crystal	space group	case	functional	remark	computed VBM–CBM gap [eV]	expt.
YGe₂ (yttrium germanide)	Fddd	-	HISS	-	0.00	YGe2 (Cc (tetragonal), I41/amd): band gap 0 eV (a metal, no gap)
AgInSn3	C2/m	(001) surface, 11.6 Å film	HISS	-	0.00	-
Ni-Au compound Ni₄Au₃	I4/mmm	(100)-oriented surface, 5.5 Å film	vdW-DF2	-	0.00	-
Pt-Ni-Al compound PtNi₅Al₆	Cmmm	-	DFT (PBEsol)	-	0.00	-
Ca-Ag-Zn compound Ca₃Ag₂Zn	P4/mmm	(101)-oriented surface, 13.8 Å film	TASK	-	0.00	-
ordered Mg₀.₈Zn₀.₂Ag	P4/mmm	-	HSE12	-	0.00	-
Sc2CuGa2	P4/mbm	(100) surface, 12.9 Å film	HSE06 hybrid DFT	-	0.00	-
WMoSSe₃	Pmc2₁	-	HSE06+D3	-	1.51	-
PbAt₂	R3̄m	free-standing 2D crystal, 3 layers	HSE06 hybrid DFT	-	2.37	-
Ni-Au-Ag-In compound NiAuAgIn₂	P3m1	(112̄0)-oriented surface, 6.6 Å film	HISS	-	0.00	-
Pd₂B (palladium boride)	Pnnm	(110)-oriented surface, 3.5 Å film	MGGAC	-	0.00	-
(100) ordered Ga₀.₆Al₀.₄P surface	C2	8.6 Å film	HISS	-	2.06	-
Pd-Pt-Zn-Cd compound Pd₆Pt₂ZnCd₃	I4mm	-	r2SCAN meta-GGA	-	0.00	-
Ti-Ta-Mo-Al compound TiTaMoAl	P4mm	(110)-oriented surface, 11.5 Å film	HSE06 hybrid DFT	-	0.00	-
Yb₂CoNi₃Si₄ (ytterbium cobalt nickel silicide)	C222	-	AM05	4f levels left out	0.00	-
Na2SiN2	C2/m	-	HSE06 hybrid DFT	-	1.05	-